First-principles data

- A15 Zr3Sn [Pm-3n], neutral Zr-on-Sn antisite, 32-atom cell, Zr-rich: MACE-MPA-0 (machine-learned potential) formation energy E<sub>f</sub> 0.36 eV
- indium aluminum nitride (In<sub>2</sub>AlN<sub>3</sub>) [Imm2], neutral H in an interstitial position, 30-atom supercell, referenced to the pure elements: PET-OMAD-S (machine-learned potential) formation energy E<sub>f</sub> 0.57 eV
- MoAl12 [Im-3], neutral Al vacancy, 26-atom cell, Mo-rich: GGA-PBE (remark: doubtful) formation energy E<sub>f</sub> 1.53 eV
- CsCl-type PbLi, neutral Pb vacancy, 32-atom simulation cell, Pb-rich chemical potentials: r²SCAN (remark: doubtful) formation energy E<sub>f</sub> 0.65 eV
- TiSiO4 [F-43m], neutral Si vacancy, 24-atom cell, from the pure elements: MACE-MPA-0 (machine-learned potential) formation energy E<sub>f</sub> 15.85 eV
- BN (boron nitride) [P-6m2], neutral O in an interstitial position, 36-atom simulation cell, N-rich chemical potentials: DFT-LDA (remark: doubtful: it includes the strain energy of another functional's geometry) formation energy E<sub>f</sub> 1.20 eV
- WNbS<sub>2</sub>Se<sub>2</sub> [P-6m2], neutral S antisite on the Se site, 24-atom supercell, referenced to the pure elements: PET-MAD-S 1.6 (machine-learned potential) (remark: doubtful: it includes the strain energy of another functional's geometry) formation energy E<sub>f</sub> -0.57 eV
- hafnium titanium zirconium oxide (HfTiZr<sub>2</sub>O<sub>8</sub>) [I-42m], neutral Zr vacancy, 24-atom supercell, referenced to the pure elements: GGA-PBEsol (remark: doubtful: it includes the strain energy of another functional's geometry) formation energy E<sub>f</sub> 16.76 eV
- Ga3AlN3As [P3m1], neutral N vacancy (site 3 of 3), 32-atom cell, from the pure elements: WC (remark: doubtful: it includes the strain energy of another functional's geometry) formation energy E<sub>f</sub> 1.65 eV
- hafnium titanium niobium nitride (HfTi<sub>2</sub>NbN<sub>4</sub>) [P-1], neutral Hf antisite on the Ti site, 32-atom supercell, referenced to the pure elements: PET-OMAD-S (machine-learned potential) formation energy E<sub>f</sub> 0.03 eV
- Zr5Al2C3 [C2/m], neutral Al vacancy, 30-atom cell, from the pure elements: GGA-PBE (remark: doubtful: it includes the strain energy of another functional's geometry) formation energy E<sub>f</sub> 2.56 eV
- Fe<sub>3</sub>CoNi<sub>8</sub> intermetallic [Cmmm], neutral Co antisite on the Fe site (next to 2 Co and 10 Ni), 24-atom supercell, referenced to the pure elements: MACE-MPA-0 (machine-learned potential) formation energy E<sub>f</sub> 0.39 eV